Task: estimate the harmonic transition-state theory on RPBE//rev-vdW-DF2 result for the reaction C2* → 2 C* on Al/Cu-terminated η2-CuAl(001) (axes b < c < a) (remark: the surface itself rearranges).
Answer: log₁₀ of the forward rate constant k_f (s⁻¹) at 200 °C -14.5, log₁₀ of the forward rate constant k_f (s⁻¹) at 300 °C -9.8, log₁₀ of the forward rate constant k_f (s⁻¹) at 400 °C -6.4 and common logarithm of the rate constant of the back reaction in s⁻¹ per site, at 300 °C and unit coverages -3.5

Q: What does r2SCAN-D4/SMD//B3LYP-D4 give for the wet-etch step in which H₃PO₄ in water breaks the Ge-O bond of the GeO₂ cluster model Ge(OH)₃-OGe(OH)₃ (1 M etchant, 2 more waters treated explicitly, associative channel, distinct from the lowest-lying path found) (remark: this method missed its lab check)?
A: The free energy of activation ΔG_act (25 °C, max. rise from reactants or any prior minimum) is 34.8 kJ mol⁻¹.

Q: What does LAK on r2SCAN geometries give for an H atom (of a hydroxyl; nearest O at 0.968 and 2.08 Å; its O has In at 2.15 Å (which has 5 O), In at 2.38 Å (4 O)) at interstitial H (charge -1; as a hydroxyl; nearest metals In at 2.8 Å, In at 2.8 Å, In at 3.0 Å, In at 3.0 Å and In at 3.2 Å) in amorphous In-Ga oxide (In:Ga = 2:1) (remark: such values missed their lab check, which had only other elements; a learned potential made the glass; metals trap two of the electrons, and in HSE06 such forms are almost never as stable as charge +1; includes a lasting rearrangement of the glass)?
A: The ²H C_Q is 0.293 MHz and the η_Q is 0.07.

Q: What does r2SCAN + T-matrix and Boltzmann transport give for carbon substituting for oxygen (C_O) in cassiterite (stannic oxide) (1 × 10²⁰ cm⁻³ defects in the -1 charge state, 1 unpaired electron each, at 300 K in the relaxation time approximation, excluding scattering by free carriers) (remark: this method missed its lab check on dopants that give free carriers; the defect's scattering is probably a little low; leaves out scattering by the defect's spin or reorientation)?
A: The phonon frequency at 50% cumulative lattice thermal conductivity is 2.9 THz and the MFP below which phonons contribute 50% of the lattice thermal conductivity is 81 nm.

Task: estimate the RPBE on r2SCAN geometries result for vacancy-mediated chromium diffusion in trimolybdenum silicide in Pm-3n, No. 223 (at a Mo lattice site with a paired Mo vacancy, rich limits bounded by the pure elements or by spontaneously forming vacancies, no competing compounds included) (remark: the same calculation in r2SCAN missed its lab check; diffusion in real samples may be far faster).
Answer: activation energy of diffusion with equilibrium vacancies, Mo-rich 4.45 eV and activation energy of diffusion with equilibrium vacancies, Si-rich 4.04 eV

Task: estimate the r2SCAN meta-GGA result for an O atom (bonded to 3 In and 1 Ga; 3.30 Å from the defect) at an O vacancy (charge 0; the missing O was bonded to 1 In and 2 Ga; nearest metals Ga at 1.5 Å, In at 1.6 Å, Ga at 2.6 Å, Ga at 3.3 Å and In at 3.4 Å) in amorphous indium-gallium oxide (1:1 In:Ga) (remark: such values missed their lab check; a learned potential made the glass).
Answer: nuclear quadrupole coupling constant C_Q of ¹⁷O -3.43 MHz and η_Q 0.77

Task: estimate the DFT (PBEsol) result for Na/Y co-substituted wurtzite ZnO with cation-site fractions of 16.7% Na and 16.7% Y (fully relaxed, single Zn₃₂Na₈Y₈O₄₈ SQS, single domain) (remark: the same calculation in r2SCAN+rVV10 missed its lab check; functionals disagree widely).
Answer: d33,f of a substrate-clamped film along the c axis 18.32 pm/V

Task: estimate the transition-state theory on r2SCAN+rVV10 result for the etch step (*N)2SiF2 + HF(g) → (*N)SiF3 + *NH (HF breaking the Si-N back bond; once the site has reacted with 1 HF) on amorphous Si₃N₄ with NH₂ and NH surface densities of 4.3 and 4.3 nm⁻² (reacting Si: initial d(Si-F) = 1.59, 1.61 Å, d(Si-N) = 1.73, 1.75 Å, 1.73 Å bond broken, 1.16 nm² supercell) (remark: this method missed its lab check on barriers; a proton is already shared or passed in the adsorbed state; its edge-sharing tetrahedra may be unusually reactive; one patch of a glass that a learned potential made; one site of one small amorphous model; the surface is metastable, as it has a lower form).
Answer: log10 of the rate constant in s⁻¹ for reaction from the adsorbed state at 25 °C -12.0, log10 of the rate constant in s⁻¹ for reaction from the adsorbed state at 250 °C -1.2 and log10 of the rate constant in s⁻¹ for reaction from the adsorbed state at 600 °C 4.5

Q: What does rev-vdW-DF2 give for the reaction Ni(CH2CHCH2)(Cp)* → Ni(CH2CHCH)(Cp)* + H* on Si-terminated NiSi2(111) precovered with 5.2 I per nm² (slab area 1.15 × 10⁻¹⁴ cm² per cell) (remark: the barrier may be too high, as the path starts above the reactants' lowest state; the barrier may be too low, as DFT didn't follow the whole path)?
A: The d_TS(C-H), breaking bond is 1.68 Å, the ν‡ (magnitude of the imaginary frequency, fixed slab) is 744 cm⁻¹, the net QTAIM charge on the adsorbate in the transition state is -1.00 e and the ZPE correction to the forward barrier is -0.16 eV.

Task: estimate the HISS result for DB_In (back bonds to 2 As + 1 O) near the Al₂O₃/InAs interface on the In-terminated (001) face of InAs (0.7 Å into the InAs from interface 2, the lower cation-terminated (001) face of InAs against Al2O3, total charge +1, reaction: In-H + H in a bond of the channel → bare In + H2) (remark: one path at one site in one model; not checked against measurements).
Answer: forward barrier height 0.84 eV, E_a,rev 1.61 eV and reaction energy ΔE_r (E_FS − E_IS) -0.76 eV

Q: What does r2SCAN molecular dynamics give for one impact of a neutral 50 eV Ar atom on α-quartz SiO₂(0001) with 9.7 geminal silanols per nm² after 9.7 OH per nm² were exchanged for Cl (normal incidence, impact parameters 1.93 Å to Cl (0.7 Å above the surface) and 0.54 Å to O (1.4 Å below), slab at 0 K, depth measured from the topmost host atom, positive inward) (remark: one trajectory, not a mean)?
A: The E_kin,proj(t = 26.5 fs) is 33.68 eV, the E_kin,proj(t = 30.4 fs) is 18.63 eV, the E_kin,proj(t = 78.4 fs) is 2.26 eV, the E_kin,proj(t = 226.3 fs) is 0.69 eV, the E_kin,proj(t = 423.1 fs) is 0.54 eV and the E_kin,proj(t = 588.7 fs) is 0.04 eV.

Task: estimate the r2SCAN meta-GGA result for a Zn atom (bonded to 4 O; 3.79 Å from the defect) at an O vacancy with one H 2.2 Å away (charge -1; as H on metal; the missing O was bonded to 2 In and 1 Zn; the metals nearest to the vacant site are In at 1.6 Å, Zn at 1.7 Å, In at 2.4 Å, Ga at 3.3 Å and In at 3.5 Å) in amorphous phase of In-Ga-Zn-O with 3:1:1 cation stoichiometry (remark: such values missed their lab check; a learned potential made the glass; it may ionize in a larger cell; metals trap two of the electrons, and in HSE06 such forms are almost never as stable as charge +1).
Answer: ⁶⁷Zn C_Q 19.9 MHz and η_Q 0.73

Task: estimate the DD-PBE0 on r2SCAN geometries result for an extra Rh atom in amorphous SiO2 with one OH group to six Si (charge +3, Fermi level at mid-gap, mean over cells' lowest sites) (remark: not checked against measurements; the glass is a bond-switching model).
Answer: solution energy relative to a free Rh atom 3.63 eV

Task: estimate the LAK on r2SCAN geometries result for an O atom (bonded to 1 In, 1 Ga and 1 Zn; 3.56 Å from the defect) at an O vacancy holding one H (charge -1; as H on metal; the missing O was bonded to 2 Ga and 1 Zn; nearest metals Ga at 1.4 Å, Zn at 1.9 Å, Ga at 2.3 Å, Ga at 3.0 Å and Zn at 3.4 Å) in amorphous InGaZnO4 (remark: such values missed their lab check; a learned potential made the glass; it may ionize in a larger cell; metals trap two of the electrons, and in HSE06 such forms are almost never as stable as charge +1).
Answer: nuclear quadrupole coupling constant C_Q of ¹⁷O 4.90 MHz

Q: What does ωB97M-V/SMD//B3LYP-D4 with 12 explicit outer waters give for aqueous [Fe(C3H4N2)2(H2O)4]²⁺ (octahedral, quintet, ligand bound by 2 ring N, protonated at ring N ×2; ligand, in any protonation state: pyrazole)?
A: The net IAO charge on the outer-sphere waters is 0.43 e.

Task: estimate the r2SCAN molecular dynamics result for one impact of a neutral 25 eV Xe atom on dimerized Si(100) (2×1) with a single Br chemisorbed on every dimer atom (normal incidence, impact parameter 0.93 Å to Br (2.1 Å above the top) and 0.70 Å to Si (at the top), slab at 0 K, depths below the host's highest atom, negative above it) (remark: one trajectory, not a mean).
Answer: projectile depth in the 65 fs snapshot -3.07 Å, projectile depth in the 85.4 fs snapshot -2.63 Å, projectile depth in the 139.3 fs snapshot -1.64 Å, projectile depth in the 223.3 fs snapshot -1.05 Å, projectile depth in the 301.3 fs snapshot -2.05 Å and projectile depth in the 367.3 fs snapshot -3.29 Å